DFT results

Formula & System & Method & Remark & Thermodynamically stable charge state with EF at the 4H-SiC valence band maximum [e] \\
\hline
interstitially incorporated O close to where the SiO₂ film meets the 4H-SiC(112̄0) substrate & 0.8 Å into the amorphous SiO2 from interface 2, bonded to 3 Si at charge +2, bonded to 2 Si at charge -2 & hybrid DFT (HSE06) & one site in one model; shallow levels aren't counted; includes a wider rearrangement of the stack; involves a charge that breaks a bond of the interface's own; probably a metastable form; the defect moves or rebonds away from this site; its depth differs with its charge & 2 \\